the gas-phase dissociative electron attachment e⁻ + ZnCl2 → ZnCl + Cl⁻ by ωB97M-V//ωB97X-D3(BJ) (remark: not checked against measurements) -> 0 K thermochemical threshold energy 0.82 eV
electron-induced fragmentation of gas-phase LuH into H⁺, a neutral lutetium atom and 2 outgoing electrons by CCSD(T)//ωB97X-D3(BJ) (remark: not checked against measurements; includes a large, rough spin-orbit shift; an atom's spin-orbit lowering may be too small) -> 0 K thermochemical threshold energy 16.76 eV
the gas-phase dissociative ionization e⁻ + SnF3(OH) → SnF3⁺ + OH + 2 e⁻ by ωB97M-V//ωB97X-D3(BJ) (remark: not checked against measurements) -> 0 K thermochemical threshold energy 13.75 eV
the gas-phase dissociative electron attachment e⁻ + TaOF → TaO⁻ + F by B2GP-PLYP-D3(BJ)//ωB97X-D3(BJ) (remark: not checked against measurements; spin-contaminated) -> 0 K thermochemical threshold energy 5.17 eV
gas-phase ion-pair formation e⁻ + Si(NMe2)3(OEt) → Si(NMe2)3⁺ + OEt⁻ + e⁻ by ωB97M-V//ωB97X-D3(BJ) (remark: not checked against measurements) -> 0 K thermochemical threshold energy 8.46 eV
gas-phase dissociative electron attachment e⁻ + FeCp(CO)2 → FeCp(CO)⁻ + CO by ωB97M-V//ωB97X-D3(BJ) (remark: not checked against measurements; spin-contaminated) -> 0 K thermochemical threshold energy 0.62 eV
dissociative electron ionization of gaseous Si(OSiH3) to rearranged SiH3O⁺ + Si + 2e⁻ by ωB97M-V//ωB97X-D3(BJ) (remark: not checked against measurements) -> 0 K thermochemical threshold energy 11.36 eV
the gas-phase dissociative electron attachment e⁻ + Sn(O2CH)2 → Sn(O2CH)⁻ (rearranged) + O2CH by B2GP-PLYP-D3(BJ)//ωB97X-D3(BJ) (remark: not checked against measurements) -> 0 K thermochemical threshold energy 3.46 eV
gas-phase reaction e + InHBr → InBr + H⁺ + 2e by ωB97M-V//ωB97X-D3(BJ) (remark: not checked against measurements) -> 0 K thermochemical threshold energy 14.29 eV
the gas-phase dissociative ionization e⁻ + Ru(C4H6)(CO)2 → Ru(C4H6)(CO) + CO⁺ + 2 e⁻, ligand: butadiene by ωB97M-V//ωB97X-D3(BJ) (remark: not checked against measurements) -> 0 K thermochemical threshold energy 15.96 eV
dissociative ionization of gaseous AsI by electron impact to form As⁺ + I + 2 e⁻ by B2GP-PLYP-D3(BJ)//ωB97X-D3(BJ) (remark: not checked against measurements; an atom's spin-orbit lowering may be too small) -> 0 K thermochemical threshold energy 11.75 eV
gas-phase dissociative electron attachment e⁻ + Te(tBu)2 → Te(tBu)⁻ + tBu by ωB97M-V//ωB97X-D3(BJ) (remark: not checked against measurements) -> 0 K thermochemical threshold energy 0.13 eV